| Compound | Symmetry | Theory | Eg^dir (evGW₀) [eV] |
|---|---|---|---|
| P2Cl4 | P21/c | evGW0 from r2SCAN | 4.25 |
| KAlTe2 | I4/mcm | evGW0 from r2SCAN | 3.37 |
| NbBO4 | I41/amd | evGW0 from r2SCAN | 4.59 |
| Ga2TiO5 | Cmcm | evGW0 from r2SCAN | 5.82 |
| BaAl4Se7 | Pc | evGW0 from r2SCAN | 4.38 |
| YAlO3 | Pnma | evGW0 from r2SCAN | 8.67 |
| SiSe | Cmc21 | evGW0 from r2SCAN | 1.54 |
| C4HN5 | P21/c | evGW0 from r2SCAN | 7.29 |